[r2SCAN ΔSCF on r2SCAN+rVV10 geometries] OH-terminated m-HfO2(001) (7.6 bridging OH nm⁻²), F atom (bonded to Si; F-Si 1.64 Å) of intact adsorbed SiF4, coverage 0.95 per nm² (remark: not checked against measurements): core-level F 1s binding-energy shift (relative to F bonded to Si in gaseous SiF4) = -3.89 eV, initial-state part of the F 1s shift (relative to F bonded to Si in gaseous SiF4) = -2.23 eV, final-state (screening) part of the F 1s shift (relative to F bonded to Si in gaseous SiF4) = -1.66 eV